First-principles data

Formula; Symmetry; Method; Result
Mg2CdO3; Cmc21; HSE06 hybrid DFT; volume 13.1 Å³ per atom
Zr5TaC6; C2/m; r2SCAN meta-GGA; calculated band gap 0.00 eV